Simulation summary

| compound | system | functional | remark | core-level Zr 3d5/2 binding energy (from the vacuum level of the adsorbate-free surface, calibrated to one measured line) [eV] |
|---|---|---|---|---|
| hydroxylated monoclinic ZrO2(-111), with 4.5 bridging OH per nm² | surface Zr atom (bonded to 8 O; 1.9 Å below the adsorbate-free surface's top heavy atom) beside intact adsorbed BCl3, coverage 0.75 per nm² | PBEsol ΔSCF on r2SCAN+rVV10 geometries | its lab check passed, but had no case like this; its calibration, in a metal, may not carry over; a bond of the surface opens; less sure for a transition metal in a compound | 185.98 |